Simulation summary

Formula, Space group, Theory, Volume per atom [Å3/atom]
Ti-Mo-Al compound TiMoAl₄, Amm2, DFT-LDA, 14.8